[r2SCAN ΔSCF] InGaZnO₄ (amorphous, low density, 5.53 g/cm³), Ga atom (neighbours O at 1.82, 1.83 and 1.87 Å; H at 1.64 Å; nearest metal Ga at 3.11 Å; 1.64 Å from the defect) at an O vacancy holding two H (charge 0; as two H on metals; the missing O was bonded to 3 In and 1 Ga; nearest metals Ga at 1.9 Å, In at 2.3 Å, In at 2.4 Å, In at 2.8 Å and In at 3.6 Å) (remark: not checked against measurements; a learned potential made the glass; includes a lasting rearrangement of the glass): core-level Ga 2p binding-energy shift (relative to its element's mean in the defect-free film) = -0.11 eV